Computed values

H-covered Si(001)-2×1, with its top three layers of Ge, reaction H* + H* → H2(g) (recombinative desorption) at the two atoms of one dimer (Ge-H and Ge-H), in-plane supercell area 2.36 nm² by RPBE//r2SCAN+rVV10 (remark: r2SCAN+rVV10 missed its lab check on barriers; a higher saddle may lie on the way; other bonds change too; the surface rearranged as it relaxed) => E_a 2.01 eV, reverse activation barrier measured from the adsorbed final state 1.17 eV
an adlayer of NH3 on Ni-terminated δ-Ni2Si(100) (axes b < a < c), 1.05 nm² cell by r2SCAN+rVV10//rev-vdW-DF2 (remark: not checked against measurements) => mean adsorption energy (per adsorbate, negative for favorable adsorption) at a surface density of 6.7 nm⁻² -0.74 eV
clean m-HfO₂(1̄11), reaction Hf(HCOO)2* + HCOOH(g) → Hf(HCOO)3* + H* (on O) at a top Hf atom (originally bonded to 6 O), 1.31 nm² slab cell by r2SCAN+rVV10 (remark: not checked against measurements; a state may be metastable) => reaction energy for uptake of the ligand -1.88 eV
α-cristobalite SiO₂(101) with 4.9 Q3 silanols (single Si-OH) per nm², reaction O-SiH2(NEt2)* + H2O + H2O → O-SiH2(OH)* + HNEt2 + H2O (co-reactant's ligand exchange; following O-H* + SiH2(NEt2)2 → O-SiH2(NEt2)* + HNEt2; the grafted Si is bonded to one O of the surface), in-plane supercell area 1.63 nm² by transition-state theory on RPBE//r2SCAN+rVV10 (remark: r2SCAN+rVV10 missed its lab check on barriers; a higher saddle may lie on the way) => log10 of the surface reaction rate constant in s⁻¹, starting from the adsorbed state, at 100 °C -3.8, log10 of the surface reaction rate constant in s⁻¹, starting from the adsorbed state, at 200 °C -0.7, log10 of the surface reaction rate constant in s⁻¹, starting from the adsorbed state, at 300 °C 1.3, log10 of the surface reaction rate constant in s⁻¹, starting from the adsorbed state, at 400 °C 2.7
reaction [Co(NH₃)₃(H₂O)₃]²⁺ ⇌ [Co(NH₃)₃(OH)]⁺ + 2 H₂O + H⁺ in aqueous solution by ωB97M-V/SMD//B3LYP-D4 with no outer waters and a literature proton hydration energy (remark: this method missed its lab check; the method's mean absolute error on like measurements is 4.1 log units) => pK_a at 25 °C 6.4, standard Gibbs free energy change for the reaction at 25 °C 36.5 kJ/mol
Os₂Al₃ (I4/mmm, tetragonal), disorder due to antisite defects, long-range order parameter 0.00, where 1 is ordered and 0 random, begun with parallel moments by PBEsol (remark: the lattice partly rebuilt itself on relaxing; a cell changed shape, which a film might not allow) => root-mean-square displacement of atoms from their ideal lattice positions 0.49 Å, largest principal strain against the perfect crystal at equal volume (in any cell, uncertain by up to 2 points) 8.3 %
wet-etch step in which aqueous HF₂⁻ breaks the Al-N bond of the AlN cluster model Al(OH)₂(H₂O)-NHAl(OH)₂(H₂O), 3 extra explicit H2O, [etchant] = 1 M, incoming ligand coordinates to the metal first by ωB97M-V/SMD//B3LYP-D4 (remark: this method missed its lab check; includes the metal's uptake of water; the metal may hold too few waters; forms with a further bridge, which can be much lower, were left out) => Gibbs free energy of the product complex relative to the separated reactants at 25 °C -104.1 kJ/mol
clean Ru(0001) surface, F atom (bonded to C) of intact adsorbed CF2, 0.99 nm⁻² coverage by r2SCAN ΔSCF on r2SCAN+rVV10 geometries (remark: not checked against measurements) => ΔBE(F 1s) vs. F bonded to C in CF₂(g) (adsorbate-free surface work function Φ added) -4.92 eV, initial-state part of BE(F 1s) + Φ(adsorbate-free surface) − BE(1s of C-bonded F in CF₂ gas) -1.25 eV, final-state contribution to the F 1s core-level shift relative to F bonded to C in gas-phase CF₂, with the work function of the adsorbate-free surface added -3.67 eV
Ge (Fd3̄m, cubic), 30° Shockley partial dislocation, Burgers vector 1/6⟨112⟩, line along ⟨110⟩, glide plane (111), core structure: glide set, with its core atoms paired along the line, dipole array with cores 19 Å apart by r2SCAN (remark: not checked against measurements) => θ_min (dislocation core) 90 °, maximum bond angle at the dislocation core 126 °, minimum relative change in atomic Voronoi volume at the dislocation core, relative to bulk -4.8 %, max. ΔV/V_bulk of the atomic Voronoi cells at the core 8.5 %
bare MgO(100), etch step *Mg + *OH + HBr(g) → *Mg-Br + H2O(g) (HBr turning OH into H2O; once the site has reacted with 1 HBr), 1.41 nm² cell by rev-vdW-DF2//r2SCAN+rVV10 (remark: not checked against measurements) => binding energy of the reactant to the surface (negative if bound) -0.64 eV, energy of reaction for infinitely separated reactants and products 0.56 eV, relative energy of the adsorbed product state (separated reactants = 0) 0.33 eV, desorption energy of the gas-phase product 0.23 eV
gaseous bis(1-dimethylamino-2-propoxo)nickel (Ni(dmap)2), C atom (bonded to 3 H and N; one of 4 alike), molecule in isolation by r2SCAN on r2SCAN+rVV10 geometries => Bader effective charge of carbon in the ground state 0.33 e, net Bader charge of the core-ionized carbon atom, core-hole charge included -0.78 e, full span of initial-state C 1s XPS shifts within the set of like atoms (highest − lowest) 0.14 eV
Hf₂PdH₂ (I4/mmm, tetragonal), at the r2SCAN equilibrium geometry by r2SCAN + SOC => Sharvin conductance per unit area through the (001) plane 0.801 ×10¹⁵ S/m², Sharvin conductance per unit area through the (100) plane 0.833 ×10¹⁵ S/m², Sharvin conductance per unit area through the (110) plane 0.806 ×10¹⁵ S/m², Sharvin conductance per unit area through the (101) plane 0.842 ×10¹⁵ S/m², Sharvin conductance per unit area through the (111) plane 0.819 ×10¹⁵ S/m²